compound; space group; system; experiment; theory; remark; result
Ta3Nb2Si4C; Imm2, no. 44; -; -; PBEsol; -; "volumetric mass density 9.243 g/cm^3; average distance from each atom to its closest neighbor 2.447 Å; lattice parameter along the a axis 2.906 Å; length of lattice vector b 4.971 Å; length of lattice vector c 21.22 Å; C–neighbour distance averaged over the 6 closest atoms 2.208 Å"
ordered Cd0.5Hg0.5GaAlTe4; C2, no. 5; -; -; HSE06+D3(BJ); doubtful: it includes the strain energy of another functional's geometry; formation energy referenced to the I-4 phases of HgGaAlTe4 and CdGaAlTe4 0.009 meV/atom
ordered Ge1.5Si1.5N4; C2, no. 5; neutral Si self-interstitial, 28-atom supercell; -; PBEsol; -; largest host-atom relaxation distance 1.079 Å
ordered InGa0.5Al0.5Se3; Cm, no. 8; -; -; PBE+D3(BJ); -; "lattice parameter along the a axis 13.99 Å; length of lattice vector b 3.834 Å; length of lattice vector c 12.07 Å; volumetric mass density 4.983 g/cm^3; average distance from each atom to its closest neighbor 2.501 Å; conventional unit-cell parameter β 124.5 degrees"
monoclinic AlNbO4; -; -; -; SevenNet-0 (machine-learned potential); -; average volume per atom 12.2 Å^3/atom
Mo2S2SeTe; P3m1; neutral Mo vacancy (next to 3 S and 3 Te), 24-atom cell; -; PBE+D3(BJ); -; "average outward displacement of the defect's nearest neighbors -0.069 Å; largest host-atom relaxation distance 0.154 Å"
W3Ge2Si4; Fmm2, no. 42; -; -; PET-OMat-S (machine-learned potential); -; "VRH shear modulus G 144.2 GPa; Young's modulus (Voigt–Reuss–Hill average) 348.1 GPa"
TiMoN2; P-6m2, no. 187; neutral Ti-site vacancy, 36-atom supercell; -; r2SCAN; -; mean density of states in a window of roughly ±0.4 eV centred on E_F 0.252 states/eV per atom
ordered In0.8Ga0.2Sb; I-4m2, no. 119; -; -; r2SCAN; -; average volume per atom 33.9 Å^3/atom
rock-salt BaS; Fm-3m; (110) surface, 13.7 Å film; BaS (cubic, Fm-3m): ionisation energy 4.9 eV (298 K, photoelectric threshold); PBE+D3(BJ); -; ionization energy 3.85 eV
LiGaO2; I4_1/amd, no. 141; -; -; SevenNet-l3i5 (machine-learned potential); -; ΔE_f -1.93 eV atom⁻¹
TiPt2S2Se4; -; 2D form; -; r2SCAN; -; ΔE_f -0.71 eV atom⁻¹
GeSb2S4; R3m, no. 160; -; -; HSE06@PBE; doubtful: the step to a band edge, which was taken from another method's bands, may not hold here; calculated highest occupied to lowest unoccupied eigenvalue gap 0.113 eV
SnGe2; P-6m2, no. 187; neutral Ge-on-Sn antisite defect (next to 3 Ge and 1 Sn), Sn-rich environment, 36 atoms per supercell; -; PBEsol; doubtful: it includes the strain energy of another functional's geometry; defect formation energy -0.03 eV
SnPbGe2Si2; P1, no. 1; -; -; PBEsol; -; "volumetric mass density 5.638 g/cm^3; average distance from each atom to its closest neighbor 2.481 Å; Sn–neighbour distance averaged over the 4 closest atoms 2.750 Å; Pb–neighbour distance averaged over the 4 closest atoms 2.792 Å"
(110) MoNiSi surface; F-43m, no. 216; 7.8 Å thick film; -; BLYP; -; "mean density of states in a window of roughly ±0.2 eV centred on E_F 1.186 states/eV per atom; spin polarisation in the vicinity of the Fermi level 18.94 %; maximum local spin moment 0.575 μB"
PbBr2; P6_3mc, no. 186; 2D form, layer number N = 1; -; HSE03; -; ionization energy 7.64 eV
SrCdGeTe4; -; (100) film, about 13 Å thick (on the ordered crystal's own axes); -; PBE; -; calculated minimum vertical band gap 0.622 eV
MoNbN2; P-6m2, no. 187; neutral Nb-on-Mo antisite defect, supercell size: 36 atoms, reference: pure elements; -; PET-OMat-S (machine-learned potential); -; defect formation energy -2.01 eV
GeBiSbTe4; R3m, no. 160; 2D form, layer number N = 1; -; rev-vdW-DF2; doubtful; ionization energy 4.72 eV
CdZn3O4; Cm; Y substituting for Zn (site 5 of 6), 1 in 12; -; PBE; -; "lattice parameter along the a axis 12.41 Å; length of lattice vector b 3.398 Å; length of lattice vector c 11.87 Å; doped-site bond distance d_avg, averaged over the 4 nearest neighbours 2.168 Å; relative change in mean atomic volume 2.760 %"
Co3InSnS2; R-3m; -; -; PBEsol; -; calculated highest occupied to lowest unoccupied eigenvalue gap 0.143 eV
(010) GeSi5 surface; Imm2, no. 44; H-terminated 5.8 Å slab; -; GLLB-SC; -; calculated E_gap 2.31 eV
VNi2; -; (001) film, about 8 Å thick; -; r2SCAN; -; work function φ 4.94 eV